Simulation summary

| compound | case | functional | remark | result |
|---|---|---|---|---|
| amorphous-phase GeSe | reaction Ge-Ge + HF → Ge-F + H-Ge of one molecule with one Ge-Ge bond, at the TS, representative 2.53 Å Ge–Ge bond, attacked Ge with 2 Se + 2 Ge neighbours, leaving Ge with 2 Se + 2 Ge neighbours at 95°, 108°, 139° to the bond | r²SCAN+rVV10 | a learned potential made the glass | imaginary wavenumber with the rest of the glass held still 1072 cm-1; distance from the attacked Ge to the leaving Ge 3.01 Å; distance from the attacked Ge to the molecule's F 2.12 Å; distance from the molecule's F to the transferred H 1.39 Å; distance from the leaving Ge to the transferred H 1.75 Å |
| a shorted capacitor of polar (Pca21) Hf0.5Zr0.5O2 (001) between O-ended IrO2(100) electrodes | 10 cation planes thick, ordered alloy, rutile IrO2 strained to fit the film, abrupt single-domain model, polarization counted from cubic fluorite | r²SCAN+rVV10 | not checked against measurements; the film became distorted at an interface | out-of-plane electric field in the film (negative if it opposes the polarization) -9.0 MV/cm |